First-principles data

r²SCAN predicts that a •In≡P2O dangling bond with an added F, near the Al$_{2}$O$_{3}$/InP(001) interface with In termination (in the InP layer, 0.3 Å from its lower cation-terminated (001) boundary with Al$_{2}$O$_{3}$ (interface 2)) (remark: one site in one model; shallow levels aren't counted; a lower structure may be missing; the passivant also bonds to other atoms) has a thermodynamically stable charge state for all Fermi levels in the InP gap of 0.00 e. HSE gives interstitial H near the HfO$_{2}$/In-terminated InP(001) interface (1.3 Å into the InP from interface 2, the lower cation-terminated (001) face of InP against HfO2, bonded to 1 O at charge +1, bonded to 1 Hf + 1 In at charge -1) (remark: one site in one model; shallow levels aren't counted; its depth differs with its charge) a thermodynamically stable charge state for all Fermi levels in the InP gap of 1 e.